Q: What does r²SCAN+rVV10 give for a shorted capacitor of wurtzite Al0.67Sc0.33N (0001) between W(110) electrodes (8 cation planes thick, ordered alloy with zigzag chains of the rarer cation, bcc W strained to fit the film, abrupt single-domain model, with 1/3 N removed for each outermost cation at its top interface, polarized away from the top interface, at the interface that the polarization points away from) (remark: not checked against measurements)?
A: The area-normalised count of contacts from film nitrogen to electrode tungsten is 13.3 per nm², the minimum N(film)–W(electrode) interatomic distance d_min is 2.07 angstrom, the average length of interfacial contacts between N atoms of the film and W atoms of the electrode is 2.31 angstrom, the area-normalised count of contacts from film scandium to electrode tungsten is 16.9 per nm², the minimum Sc(film)–W(electrode) interatomic distance d_min is 2.63 angstrom and the average length of interfacial contacts between Sc atoms of the film and W atoms of the electrode is 3.27 angstrom.